Formula & System & Functional & Remark & 0 K thermochemical limit for the reaction [eV] \\
\hline
the gas-phase dissociative electron attachment e⁻ + MnOCl → MnO + Cl⁻ & - & B2GP-PLYP-D3(BJ)//ωB97X-D3(BJ) & not checked against measurements & 0.46 \\
gas-phase electron-impact dissociative ionization SiH$_{2}$(NCO) + e⁻ → NCO⁺ + SiH$_{2}$ + 2e⁻ & - & PBE0-D3(BJ)//ωB97X-D3(BJ) & not checked against measurements & 15.91 \\
dissociative ionization of gaseous GeCl$_{2}$(NH$_{3}$) to GeCl$_{2}$⁺ + NH$_{3}$ + 2e⁻ by electron impact & - & CCSD(T)//ωB97X-D3(BJ) & not checked against measurements & 10.99 \\
gas-phase electron-impact dissociative ionization InCl(OH)$_{2}$ + e⁻ → OH⁺ + InCl(OH) + 2e⁻ & - & PBE0-D3(BJ)//ωB97X-D3(BJ) & not checked against measurements & 16.29 \\
gas-phase dissociative electron attachment e⁻ + SnMeBr → SnMe + Br⁻ & - & B2GP-PLYP-D3(BJ)//ωB97X-D3(BJ) & not checked against measurements & 0.23 \\
gas-phase dissociative electron attachment e⁻ + GeHMe3 → GeMe3⁻ + H & - & PBE0-D3(BJ)//ωB97X-D3(BJ) & not checked against measurements & 2.39 \\
gas-phase dissociative electron attachment e⁻ + 4-MeC6H4NH2 → C7H7⁻ (SMILES Cc1cc[c]cc1) + NH2 & parent molecule: 4-methylaniline & r²SCAN-D4//ωB97X-D3(BJ) & not checked against measurements & 3.34 \\
gas-phase electron-impact dissociative ionization SiCl(NH$_{2}$) + e⁻ → Cl⁺ + Si(NH$_{2}$) + 2e⁻ & - & CCSD(T)//ωB97X-D3(BJ) & not checked against measurements & 17.37 \\